Calculated properties

Formula; Symmetry; Case; Functional; Result
Pd8AuZn2; C2/m, no. 12; (001) surface plane, 17.8 Å film; r2SCAN+SOC; electronic density of states near the Fermi level (within about 0.2 eV) 0.778 states/eV per atom
Co4Ga3Ge; P4/mmm, no. 123; (110) surface plane, 10.0 Å film; HSE; "electronic density of states near the Fermi level (within about 0.2 eV) 0.236 states/eV per atom; DOS spin polarization near E_F 4.78 %; highest spin moment of any atom 1.803 μB"